At the HSE06+D3(BJ) level, orthorhombic PtPO₂F₆ (Cmmm) shows a largest on-site spin moment of 0.455 Bohr magnetons.

At the DFT (r2SCAN) level, NiCo5 (P2/m) shows a ρ_calc of 9.129 g/cm3, an average nearest-neighbour interatomic distance of 2.466 Å, a unit-cell edge length a of 4.297 Å, a b-axis length of 2.467 Å, a c-axis lattice parameter of 6.063 Å and an angle between the a and c axes of the conventional cell of 90.16 °.

According to hybrid DFT (HSE06), tetragonal ordered Mg₀.₄Hg₀.₂Zn₀.₄S (I4̄m2) (at 1.5 gigapascals) has a computed direct gap Eg,dir of 2.632 eV.

At the DFT (LDA) level, SrYZn2Ga2 (P-3m1) shows a lowest ω_opt(Γ) (< 0 if imaginary) of 89.26 cm-1.